Q: What does LAK on r2SCAN geometries give for an O atom (bonded to 2 In and 1 Ga; 2.94 Å from the defect) at interstitial H (charge -1; as a hydroxyl; nearest metals Ga at 2.4 Å, In at 2.7 Å, Ga at 2.8 Å, Ga at 3.1 Å and Ga at 3.2 Å) in amorphous In-Ga oxide (In:Ga = 1:2) (remark: such values missed their lab check; a learned potential made the glass; metals trap two of the electrons, and in HSE06 such forms are almost never as stable as charge +1; includes a lasting rearrangement of the glass)?
A: The quadrupole coupling C_Q of ¹⁷O is 4.95 MHz.

Task: estimate the r2SCAN result for an O atom (bonded to 3 In and 1 Zn at 2.06 to 2.26 Å) in amorphous mixed oxide of indium, gallium and zinc in the atomic proportions 3:1:1 (defect-free, quenched sample 6) (remark: such values missed their lab check; a learned potential made the glass).
Answer: quadrupole coupling C_Q of ¹⁷O 2.20 MHz and field-gradient asymmetry η 0.70

Task: estimate the r2SCAN result for an O atom (bonded to 2 Ga and 1 Zn; to 2 Ga without the defect; 3.38 Å from the defect) at an O vacancy (charge +2; the missing O was bonded to 2 Ga and 1 Zn; nearest metals Ga at 2.0 Å, Ga at 2.4 Å, Zn at 2.9 Å, Ga at 3.0 Å and Zn at 3.7 Å) in a-GaZnO (Ga:Zn = 2:1) (remark: such values missed their lab check; a learned potential made the glass; includes a lasting rearrangement of the glass).
Answer: quadrupole coupling C_Q of ¹⁷O 4.07 MHz and field-gradient asymmetry η 0.11

Q: What does r2SCAN give for an O atom (bonded to 3 In and 1 Ga; 3.66 Å from the defect) at an O vacancy (charge +2; the missing O was bonded to 4 In; nearest metals In at 2.2 Å, In at 2.4 Å, In at 2.6 Å, In at 2.7 Å and In at 3.5 Å) in a-InGaO (In:Ga = 2:1) (remark: such values missed their lab check; a learned potential made the glass)?
A: The quadrupole coupling C_Q of ¹⁷O is 1.85 MHz and the field-gradient asymmetry η is 0.82.

Q: What does r2SCAN give for an O atom (bonded to 1 In and 2 Ga; 3.90 Å from the defect) at interstitial H (charge -1; as H on metal; nearest metals Zn at 1.6 Å, Ga at 1.8 Å, Ga at 2.4 Å, Ga at 2.8 Å and Ga at 2.9 Å) in amorphous mixed oxide of indium, gallium and zinc in the atomic proportions 1:4:1 (remark: such values missed their lab check; a learned potential made the glass; usually not the lowest form at this charge; includes a lasting rearrangement of the glass)?
A: The quadrupole coupling C_Q of ¹⁷O is 4.55 MHz and the field-gradient asymmetry η is 0.23.

Task: estimate the LAK on r2SCAN geometries result for an O atom (bonded to 3 In and 1 Zn; 3.90 Å from the defect) at an O vacancy holding two H (charge 0; as two H on metals; the missing O was bonded to 4 In; nearest metals In at 1.9 Å, In at 2.1 Å, In at 2.4 Å, In at 2.6 Å and In at 3.4 Å) in a-InZnO (In:Zn = 2:1) (remark: such values missed their lab check; a learned potential made the glass).
Answer: quadrupole coupling C_Q of ¹⁷O 3.27 MHz

Q: What does HSE06 on r2SCAN geometries give for an O atom (bonded to 1 In and 2 Ga; 3.78 Å from the defect) at an O vacancy holding one H (charge +1; as H on metal; the missing O was bonded to 2 In and 2 Ga; nearest metals Ga at 1.9 Å, Ga at 2.4 Å, In at 2.4 Å, In at 2.8 Å and In at 3.4 Å) in amorphous mixed oxide of indium, gallium and zinc in the atomic proportions 2:3:1 (remark: such values missed their lab check; a learned potential made the glass)?
A: The quadrupole coupling C_Q of ¹⁷O is 5.93 MHz.

Task: estimate the HSE06 on r2SCAN geometries result for an O atom (bonded to 3 Ga; 3.23 Å from the defect) at an O vacancy holding one H (charge +1; as H on metal; the missing O was bonded to 1 In and 2 Ga; nearest metals Ga at 1.7 Å, In at 2.2 Å, Ga at 2.8 Å, Ga at 3.0 Å and Ga at 3.3 Å) in a-InGaO (In:Ga = 1:5) (remark: such values missed their lab check; a learned potential made the glass; includes a lasting rearrangement of the glass).
Answer: quadrupole coupling C_Q of ¹⁷O 6.30 MHz

Task: estimate the LAK on r2SCAN geometries result for an O atom (bonded to 2 In and 1 Ga; 2.69 Å from the defect) at an O vacancy holding one H (charge -1; as H on metal; the missing O was bonded to 2 In and 1 Ga; nearest metals Ga at 1.9 Å, In at 2.3 Å, In at 2.5 Å, In at 3.6 Å and Ga at 3.7 Å) in a-InGaO (In:Ga = 1:1) (remark: such values missed their lab check; a learned potential made the glass; it may ionize in a larger cell; metals trap two of the electrons, and in HSE06 such forms are almost never as stable as charge +1).
Answer: quadrupole coupling C_Q of ¹⁷O 5.66 MHz

Task: estimate the HSE06 on r2SCAN geometries result for an O atom (bonded to 1 In and 3 Zn; 3.92 Å from the defect) at interstitial H (charge +1; as a hydroxyl; nearest metals Zn at 2.3 Å, Ga at 2.5 Å, Ga at 2.6 Å, In at 2.6 Å and In at 2.9 Å) in amorphous In-Ga-Zn oxide (In:Ga:Zn = 2:1:3) (remark: such values missed their lab check; a learned potential made the glass).
Answer: quadrupole coupling C_Q of ¹⁷O 1.08 MHz

Q: What does HSE06 on r2SCAN geometries give for an O atom (bonded to 2 In, 1 Ga and 1 Zn at 1.88 to 2.65 Å) in amorphous mixed oxide of indium, gallium and zinc in the atomic proportions 3:2:1 (defect-free, quenched sample 6) (remark: such values missed their lab check; a learned potential made the glass)?
A: The quadrupole coupling C_Q of ¹⁷O is 4.63 MHz.

Q: What does LAK on r2SCAN geometries give for an O atom (bonded to 2 In and 1 Ga; 2.99 Å from the defect) at an O vacancy (charge +2; the missing O was bonded to 1 In and 2 Ga; nearest metals Ga at 2.0 Å, In at 2.6 Å, Zn at 2.8 Å, Ga at 2.8 Å and Ga at 3.2 Å) in reduced-density amorphous InGaZnO4 (ρ = 5.24 g cm⁻³) (remark: such values missed their lab check; a learned potential made the glass; includes a lasting rearrangement of the glass)?
A: The quadrupole coupling C_Q of ¹⁷O is 3.34 MHz.

Q: What does HSE06 on r2SCAN geometries give for an O atom (bonded to 2 Ga and 2 Zn; 2.67 Å from the defect) at interstitial H (charge -1; as H on metal; nearest metals In at 1.9 Å, Ga at 1.9 Å, Zn at 2.0 Å, Ga at 3.1 Å and Ga at 3.3 Å) in amorphous In-Ga-Zn oxide (In:Ga:Zn = 1:3:2) (remark: such values missed their lab check; a learned potential made the glass; usually not the lowest form at this charge)?
A: The quadrupole coupling C_Q of ¹⁷O is -2.56 MHz.

Task: estimate the HSE06 on r2SCAN geometries result for an O atom (bonded to 2 In and 2 Zn; 2.52 Å from the defect) at an O vacancy holding one H (charge +1; as H on metal; the missing O was bonded to 1 In and 3 Zn; nearest metals Zn at 1.9 Å, Zn at 2.0 Å, In at 2.3 Å, Zn at 2.6 Å and Zn at 3.4 Å) in a-InZnO (In:Zn = 1:2) (remark: such values missed their lab check; a learned potential made the glass).
Answer: quadrupole coupling C_Q of ¹⁷O 2.08 MHz

Q: What does HSE06 on r2SCAN geometries give for an O atom (bonded to 3 In; 2.35 Å from the defect) at interstitial H (charge +1; as a hydroxyl; nearest metals In at 2.7 Å, In at 2.7 Å, In at 2.7 Å, In at 3.2 Å and In at 3.8 Å) in In2O3 (amorphous) (remark: such values missed their lab check; a learned potential made the glass; the structure isn't a minimum in HSE06)?
A: The quadrupole coupling C_Q of ¹⁷O is 5.65 MHz.

Q: What does HSE06 on r2SCAN geometries give for an O atom (bonded to 1 In and 3 Zn at 1.90 to 2.28 Å) in a-InZnO (In:Zn = 5:1) (defect-free, quenched sample 3) (remark: such values missed their lab check; a learned potential made the glass)?
A: The quadrupole coupling C_Q of ¹⁷O is 2.13 MHz.

Task: estimate the HSE06 on r2SCAN geometries result for an O atom (bonded to 1 Ga and 3 Zn at 1.79 to 2.38 Å) in amorphous Ga-Zn oxide (Ga:Zn = 5:1) (defect-free, quenched sample 6) (remark: such values missed their lab check; a learned potential made the glass).
Answer: quadrupole coupling C_Q of ¹⁷O -3.88 MHz

Q: What does r2SCAN give for an O atom (bonded to 1 Ga and 3 Zn; 2.69 Å from the defect) at an O vacancy holding one H (charge +1; as H on metal; the missing O was bonded to 2 Ga and 2 Zn; nearest metals Ga at 1.8 Å, Ga at 1.9 Å, Zn at 2.5 Å, Zn at 2.7 Å and Zn at 3.3 Å) in amorphous mixed oxide of indium, gallium and zinc in the atomic proportions 1:1:4 (remark: such values missed their lab check; a learned potential made the glass; includes a lasting rearrangement of the glass)?
A: The quadrupole coupling C_Q of ¹⁷O is -1.70 MHz and the field-gradient asymmetry η is 0.76.

Q: What does HSE06 on r2SCAN geometries give for an O atom (bonded to 2 In and 1 Zn; to 2 In and 2 Zn without the defect; 2.82 Å from the defect) at an O vacancy (charge +2; the missing O was bonded to 1 In and 2 Zn; nearest metals In at 2.2 Å, Zn at 2.7 Å, Zn at 2.8 Å, Zn at 2.8 Å and Zn at 3.0 Å) in amorphous mixed oxide of indium, gallium and zinc in the atomic proportions 5:1:6 (remark: such values missed their lab check; a learned potential made the glass; includes a lasting rearrangement of the glass; the sign means little, as η is near 1)?
A: The quadrupole coupling C_Q of ¹⁷O is -4.42 MHz.

Q: What does HSE06 on r2SCAN geometries give for an O atom (bonded to 4 Zn at 1.92 to 2.01 Å) in amorphous mixed oxide of indium, gallium and zinc in the atomic proportions 1:3:6 (defect-free, quenched sample 5) (remark: such values missed their lab check; a learned potential made the glass)?
A: The quadrupole coupling C_Q of ¹⁷O is 1.15 MHz.

Task: estimate the LAK on r2SCAN geometries result for an O atom (bonded to 3 In; 2.55 Å from the defect) at an O vacancy with one H 2.3 Å away (charge -1; as H on metal; the missing O was bonded to 4 In; the metals nearest to the vacant site are Ga at 1.6 Å, In at 2.2 Å, In at 2.3 Å, In at 2.6 Å and In at 3.7 Å) in a-InGaO (In:Ga = 3:1) (remark: such values missed their lab check; a learned potential made the glass; it may ionize in a larger cell; metals trap two of the electrons, and in HSE06 such forms are almost never as stable as charge +1).
Answer: quadrupole coupling C_Q of ¹⁷O 4.45 MHz

Q: What does r2SCAN give for an O atom (bonded to 1 In, 1 Ga and 1 Zn; 3.88 Å from the defect) at interstitial H (charge +1; as a hydroxyl; nearest metals Ga at 2.4 Å, Ga at 2.6 Å, Ga at 2.8 Å, In at 3.1 Å and Zn at 3.1 Å) in amorphous In-Ga-Zn oxide (In:Ga:Zn = 2:1:1) (remark: such values missed their lab check; a learned potential made the glass)?
A: The quadrupole coupling C_Q of ¹⁷O is 4.95 MHz and the field-gradient asymmetry η is 0.10.

Q: What does r2SCAN give for an O atom (bonded to 2 In, 1 Ga and 1 Zn; 2.98 Å from the defect) at interstitial H (charge -1; as a hydroxyl; nearest metals In at 2.6 Å, In at 2.6 Å, Ga at 2.7 Å, Ga at 2.8 Å and Ga at 3.0 Å) in amorphous In-Ga-Zn oxide (In:Ga:Zn = 1:2:1) (remark: such values missed their lab check; a learned potential made the glass; metals trap two of the electrons, and in HSE06 such forms are almost never as stable as charge +1; includes a lasting rearrangement of the glass)?
A: The quadrupole coupling C_Q of ¹⁷O is -2.38 MHz and the field-gradient asymmetry η is 0.86.

Task: estimate the r2SCAN result for an O atom (bonded to 1 Ga and 3 Zn; 2.86 Å from the defect) at an O vacancy holding one H (charge +1; as H on metal; the missing O was bonded to 4 Zn; nearest metals Zn at 1.8 Å, Zn at 1.9 Å, Zn at 2.6 Å, Zn at 2.7 Å and Zn at 3.1 Å) in a-GaZnO (Ga:Zn = 1:5) (remark: such values missed their lab check; a learned potential made the glass).
Answer: quadrupole coupling C_Q of ¹⁷O 3.82 MHz and field-gradient asymmetry η 0.67

Q: What does r2SCAN give for an O atom (bonded to 4 Zn; 3.36 Å from the defect) at an O vacancy (charge 0; the missing O was bonded to 4 Zn; nearest metals Zn at 1.7 Å, Zn at 1.8 Å, Zn at 1.9 Å, Zn at 2.1 Å and Zn at 3.2 Å) in a-InZnO (In:Zn = 1:5) (remark: such values missed their lab check; a learned potential made the glass; it may ionize in a larger cell)?
A: The quadrupole coupling C_Q of ¹⁷O is 2.96 MHz and the field-gradient asymmetry η is 0.30.

Q: What does r2SCAN give for an O atom (bonded to 2 Ga and 1 Zn; 3.95 Å from the defect) at an O vacancy holding one H (charge +1; as H on metal; the missing O was bonded to 1 In, 1 Ga and 2 Zn; nearest metals Ga at 1.8 Å, Zn at 2.2 Å, In at 2.5 Å, Zn at 2.9 Å and Ga at 3.2 Å) in amorphous mixed oxide of indium, gallium and zinc in the atomic proportions 1:1:2 (remark: such values missed their lab check; a learned potential made the glass)?
A: The quadrupole coupling C_Q of ¹⁷O is 3.87 MHz and the field-gradient asymmetry η is 0.25.